DFT results

With PBEsol against the same mixture, we obtain for YAlB4 in Cmmm (compare: mixture) a PBEsol energy relative to the mixture of competing phases of -11 meV/atom.

Calculations on Pb2S3 in Pnma (compare: mixture) with PBEsol against the same mixture yield a PBEsol energy relative to the mixture of competing phases of 139 meV/atom.

With PBEsol against the same mixture, we obtain for Ca2SiB7 in Pmc21 (compare: mixture) a PBEsol energy relative to the mixture of competing phases of 8 meV/atom.

With PBEsol against the same mixture, we obtain for Ru4Pt4Sb in Cmmm (compare: mixture) a PBEsol energy relative to the mixture of competing phases of 45 meV/atom.